DFT results

## hexagonal YRuAl (P-62m)
WC results
density of states N(E) averaged over approximately EF ± 0.2 eV: 0.593 states/eV per atom

## MgLa2Zn (P4/mmm)
HSE06 results
density of states N(E) averaged over approximately EF ± 0.2 eV: 0.679 states/eV per atom
average vF: 3.623 10⁵ m/s
polycrystalline shear modulus in the Voigt-Reuss-Hill approximation: 22.61 GPa
E_Hill: 56.81 GPa
elastic stiffness c11: 57.06 GPa
elastic stiffness c12: 36.34 GPa